DFT results

## disodium disulfide (NaS) (P6̄2m, hexagonal), at 6 gigapascals
DFT-PBEsol results
remark: doubtful: it includes the strain energy of another functional's geometry
ΔH relative to P63/mmc: 15.03 meV atom⁻¹